DFT results

- Zr3PtCu2Al3 (P-62m, No. 189): PBEsol+SOC λ_ep 0.26, Σλ_ν/λ for the three lowest phonon branches (ν = 1–3) 14 %, superconducting transition temperature 0.00 K, superconducting Tc from anisotropic theory 0.00 K, Sommerfeld constant γ including the electron-phonon factor (1 + λ) 13 mJ/(K² mol of formula units), N(E_F) for both spins 0.47 per eV per atom
- α-HoSF, holes in the valence band: HSE thermopower at 600 K for a doping level of 1e+18 cm⁻³ 651 μV K⁻¹, thermopower at 600 K for a doping level of 1e+19 cm⁻³ 452 μV K⁻¹, thermopower at 600 K for a doping level of 1e+20 cm⁻³ 257 μV K⁻¹, thermopower at 600 K for a doping level of 1e+21 cm⁻³ 88 μV K⁻¹
- LaCrO4(OH) (P21/c, No. 14): r²SCAN high-frequency dielectric constant 3.88, ionic permittivity 8.65, n 1.97, birefringence Δn 0.031, below-gap reflectance 0.107, optical polarizability 12.3 Å³ per formula unit
- BaSnOTe (Pnma): r2SCAN and r2SCAN+rVV10 static relative permittivity 32.7
- Ti15TaO32 (P-4m2, No. 115): r2SCAN+U volume per atom 11.6 Å3/atom
- Sr5Ag2O8 (I4/mmm): r²SCAN shortest Ag–O bond length 2.02 Å, shortest Sr–O bond length 2.53 Å
- MnCrV4O12 (P1, No. 1): HSE high-frequency dielectric constant 4.56, n 2.14, birefringence Δn 0.136, below-gap reflectance 0.131, optical polarizability 31.3 Å³ per formula unit
- Ba2SrBi2 (Cmc21), at 300 K: r2SCAN+rVV10 lattice thermal conductivity along the a axis 0.72 W/mK, b-direction phonon thermal conductivity k_ph 0.51 W/mK, κ_ph ∥ c 0.54 W/mK